## amorphous oxide with a metal composition of In:Ga:Zn = 1:1:2, Zn atom (bonded to 4 O; 3.42 Å from the defect) at interstitial H (charge +1; as a hydroxyl; nearest metals Zn at 2.4 Å, Zn at 2.4 Å, Zn at 2.5 Å, In at 2.7 Å and Zn at 2.8 Å)
HSE06 on r2SCAN geometries results
remark: such values missed their lab check; a learned potential made the glass; includes a lasting rearrangement of the glass
quadrupole coupling C_Q of ⁶⁷Zn: -16.3 MHz